First-principles data

Formula; Symmetry; Theory; Remark; Result
monoclinic Cu2NiY8; C2/m, monoclinic; r2SCAN; -; elastic constant (C46) 4.5 GPa
orthorhombic AuBa3; Pnma, orthorhombic; r2SCAN; elastically unstable; "elastic constant (C11) 33.2 GPa; elastic constant (C12) 7.1 GPa; elastic constant (C13) 9.1 GPa; elastic constant (C22) 16.0 GPa; elastic constant (C23) 8.0 GPa; elastic constant (C33) 22.5 GPa"
BaIrGa2; P63/mmc; r2SCAN; -; "elastic constant (C11) 143 GPa; elastic constant (C12) 84.9 GPa; elastic constant (C13) 34.0 GPa; elastic constant (C33) 107 GPa; elastic constant (C44) 25.8 GPa"
C7H8CuIN2O2; P-1; r²SCAN+rVV10; -; "elastic constant (C11) 22.7 GPa; elastic constant (C12) 11.2 GPa; elastic constant (C13) 16.0 GPa; elastic constant (C22) 36.8 GPa; elastic constant (C23) 16.3 GPa; elastic constant (C33) 28.9 GPa"
SmCo2B2; I4/mmm; r2SCAN; -; "elastic constant (C11) 338 GPa; elastic constant (C12) 104 GPa; elastic constant (C13) 83.2 GPa; elastic constant (C33) 212 GPa; elastic constant (C44) 91.0 GPa; elastic constant (C66) 153 GPa"
tetragonal Al5CoLa; P4/mmm, tetragonal; r2SCAN; -; "elastic constant (C11) 187 GPa; elastic constant (C12) 41.2 GPa; elastic constant (C13) 36.0 GPa; elastic constant (C33) 195 GPa; elastic constant (C44) 61.6 GPa; elastic constant (C66) 67.7 GPa"
ZrNb5; Cmmm; r2SCAN; -; "elastic constant (C11) 185 GPa; elastic constant (C12) 145 GPa; elastic constant (C13) 116 GPa; elastic constant (C22) 196 GPa; elastic constant (C23) 118 GPa; elastic constant (C33) 220 GPa"
orthorhombic BiLa2As3; Imm2, orthorhombic; r²SCAN+rVV10; -; "elastic constant (C11) 124 GPa; elastic constant (C12) 20.4 GPa; elastic constant (C13) 55.6 GPa; elastic constant (C22) 160 GPa; elastic constant (C23) 18.6 GPa; elastic constant (C33) 109 GPa"
Ag2MgSiSe3S; Cm; r2SCAN; -; elastic constant (C46) -0.2 GPa
orthorhombic WNb11; Immm, orthorhombic; r2SCAN; -; "elastic constant (C11) 211 GPa; elastic constant (C12) 192 GPa; elastic constant (C13) 147 GPa; elastic constant (C22) 223 GPa; elastic constant (C23) 135 GPa; elastic constant (C33) 264 GPa"
trigonal AlNi6La2; P-3m1, trigonal; r2SCAN; -; "elastic constant (C11) 173 GPa; elastic constant (C12) 84.0 GPa; elastic constant (C13) 73.8 GPa; elastic constant (C33) 173 GPa; elastic constant (C44) 35.9 GPa; elastic constant (C14) 9.9 GPa"
orthorhombic ZnNi12B5; Immm, orthorhombic; r2SCAN; -; "elastic constant (C11) 377 GPa; elastic constant (C12) 158 GPa; elastic constant (C13) 176 GPa; elastic constant (C22) 366 GPa; elastic constant (C23) 160 GPa; elastic constant (C33) 391 GPa"
tetragonal AlLa5Se4; I4/m, tetragonal; r²SCAN+rVV10; -; "elastic constant (C11) 144 GPa; elastic constant (C12) 35.7 GPa; elastic constant (C13) 18.1 GPa; elastic constant (C33) 163 GPa; elastic constant (C44) 21.2 GPa; elastic constant (C66) 38.8 GPa"
orthorhombic CrPrB4; Pbam, orthorhombic; r2SCAN; -; "elastic constant (C44) 198 GPa; elastic constant (C55) 197 GPa; elastic constant (C66) 173 GPa"
tetragonal BiIn2Sr5; I4/mcm, tetragonal; r2SCAN; -; "elastic constant (C11) 47.5 GPa; elastic constant (C12) 13.3 GPa; elastic constant (C13) 19.9 GPa; elastic constant (C33) 28.2 GPa; elastic constant (C44) 19.2 GPa; elastic constant (C66) 21.9 GPa"
rhombohedral AlSiP; R3m, rhombohedral; r2SCAN; -; "elastic constant (C11) 171 GPa; elastic constant (C12) 56.5 GPa; elastic constant (C13) 40.7 GPa; elastic constant (C33) 197 GPa; elastic constant (C44) 45.4 GPa; elastic constant (C14) 3.8 GPa"